Computed values

Interstitial B at the perfect 60° dislocation in elemental silicon [Fd-3m] (Burgers vector 1/2⟨110⟩, line along ⟨110⟩, glide plane (111), core structure: glide set, with a 5/7 ring and its core atoms paired along the line, one defect per 15.4 Å of line) was studied in HSE06 on r2SCAN geometries (remark: the same calculation in r2SCAN missed its lab check), where its defect–dislocation interaction energy, attraction counted as positive, Fermi energy 0.23 eV above the valence band edge equals 1.81 eV and its defect–dislocation interaction energy, attraction counted as positive, Fermi energy 0.73 eV above the valence band edge equals 2.49 eV.